Calculations on a Ga atom (bonded to 4 O; 3.82 Å from the defect) at an O vacancy holding two H (charge 0; as two H on metals; the missing O was bonded to 2 Ga and 1 Zn; nearest metals Ga at 1.7 Å, Ga at 1.9 Å, Zn at 2.0 Å, Ga at 3.0 Å and Ga at 3.2 Å) in Ga-Zn-O in the amorphous phase (Ga:Zn at. ratio 5:1) with HSE06 on r²SCAN geometries (remark: such values missed their lab check; a learned potential made the glass) yield a ⁷¹Ga quadrupole coupling constant (C_Q) of -13.2 MHz.
With LAK on r²SCAN geometries, we obtain for a Ga atom (bonded to 5 O at 1.81 to 2.02 Å) in Ga-Zn-O in the amorphous phase (Ga:Zn at. ratio 1:1) (pristine structure from quench run 3) (remark: such values missed their lab check; a learned potential made the glass) a ⁷¹Ga quadrupole coupling constant (C_Q) of -16.1 MHz.
Calculations on a Ga atom (bonded to 4 O; 3.51 Å from the defect) at an O vacancy with one H 2.3 Å away (charge -1; as H on metal; the missing O was bonded to 1 In and 3 Ga; the metals nearest to the vacant site are Ga at 1.6 Å, Ga at 1.7 Å, Ga at 2.3 Å, In at 2.7 Å and Ga at 3.3 Å) in In-Ga-O in the amorphous phase (In:Ga at. ratio 1:2) with HSE06 on r²SCAN geometries (remark: such values missed their lab check; a learned potential made the glass; metals trap two of the electrons, and in HSE06 such forms are almost never as stable as charge +1) yield a ⁷¹Ga quadrupole coupling constant (C_Q) of 27.0 MHz.
With LAK on r²SCAN geometries, we obtain for a Ga atom (bonded to 4 O; 3.95 Å from the defect) at interstitial H (charge -1; as H on metal; nearest metals Zn at 1.7 Å, Zn at 1.7 Å, Ga at 2.6 Å, Ga at 3.1 Å and In at 3.3 Å) in a-In–Ga–Zn–O with cation ratio In:Ga:Zn = 1:4:1 (remark: such values missed their lab check; a learned potential made the glass; usually not the lowest form at this charge) a ⁷¹Ga quadrupole coupling constant (C_Q) of -19.3 MHz.
Calculations on a Ga atom (bonded to 4 O; 3.76 Å from the defect) at interstitial H (charge +1; as a hydroxyl; nearest metals Ga at 2.4 Å, Ga at 2.5 Å, Ga at 2.6 Å, In at 2.8 Å and Ga at 2.8 Å) in In-Ga-O in the amorphous phase (In:Ga at. ratio 1:5) with LAK on r²SCAN geometries (remark: such values missed their lab check; a learned potential made the glass) yield a ⁷¹Ga quadrupole coupling constant (C_Q) of -20.2 MHz.
With DFT-r2SCAN, we obtain for a Ga atom (bonded to 4 O; 3.61 Å from the defect) (the higher in coupling of 2 such) at an O vacancy holding two H (charge +2; as one H on metal and a hydroxyl; the missing O was bonded to 4 In; nearest metals In at 2.1 Å, In at 2.2 Å, In at 2.5 Å, In at 2.6 Å and Ga at 3.6 Å) in In-Ga-O in the amorphous phase (In:Ga at. ratio 2:1) (remark: such values missed their lab check; a learned potential made the glass) a ⁷¹Ga quadrupole coupling constant (C_Q) of 23.1 MHz and a quadrupole asymmetry parameter η of 0.15.
Calculations on a Ga atom (bonded to 4 O at 1.83 to 1.87 Å) (the 3rd highest in coupling of 3 such) in amorphous Ga-Zn oxide (Ga:Zn = 2:1) (defect-free, quenched sample 6) with LAK on r²SCAN geometries (remark: such values missed their lab check; a learned potential made the glass) yield a ⁷¹Ga quadrupole coupling constant (C_Q) of -11.6 MHz.
With DFT-r2SCAN, we obtain for a Ga atom (bonded to 4 O; 2.77 Å from the defect) at interstitial H (charge -1; as H on metal; nearest metals Ga at 1.5 Å, Ga at 2.7 Å, Ga at 2.8 Å, Ga at 3.2 Å and Zn at 3.3 Å) in InGaZnO4 in a low-density amorphous state at 5.53 g/cm³ (remark: such values missed their lab check; a learned potential made the glass; usually not the lowest form at this charge; includes a lasting rearrangement of the glass) a ⁷¹Ga quadrupole coupling constant (C_Q) of 17.2 MHz and a quadrupole asymmetry parameter η of 0.85.
With DFT-r2SCAN, we obtain for a Ga atom (bonded to 5 O; 3.42 Å from the defect) at interstitial H (charge -1; as a hydroxyl; nearest metals Ga at 2.4 Å, Ga at 2.4 Å, Ga at 2.9 Å, Ga at 3.3 Å and Ga at 3.4 Å) in amorphous Ga2O3 (remark: such values missed their lab check; a learned potential made the glass; metals trap two of the electrons; includes a lasting rearrangement of the glass; the sign means little, as η is near 1) a ⁷¹Ga quadrupole coupling constant (C_Q) of 17.5 MHz and a quadrupole asymmetry parameter η of 0.92.
Calculations on a Ga atom (bonded to 5 O at 1.89 to 2.06 Å) in a-In–Ga–Zn–O with cation ratio In:Ga:Zn = 2:3:1 (pristine structure from quench run 8) with LAK on r²SCAN geometries (remark: such values missed their lab check; a learned potential made the glass; the sign means little, as η is near 1) yield a ⁷¹Ga quadrupole coupling constant (C_Q) of -7.1 MHz.
Calculations on a Ga atom (bonded to 5 O at 1.82 to 2.18 Å) in a-In–Ga–Zn–O with cation ratio In:Ga:Zn = 3:2:1 (pristine structure from quench run 7) with r²SCAN with semicore states (remark: such values missed their lab check; a learned potential made the glass) yield a ⁷¹Ga quadrupole coupling constant (C_Q) of -24.8 MHz.